Computed values

Within r²SCAN+rVV10, a (01-1) slab of YWN2 (#2) is found to have an E_surf of 1.38 J m-2.